First-principles data

HSE06 run on Zr3V3C2N4 in P3m1, no. 156 finished: volume = 10 Å³/atom
vdW-DF3-opt2 run on Ga2Al2Te3Se3 in Cm finished: volume = 26 Å³/atom
PBEsol run on Ti4TaV3Mn2 in Amm2, no. 38 finished: volume = 14 Å³/atom
PBEsol run on Sr3CeHg4 in Im-3m finished: volume = 29 Å³/atom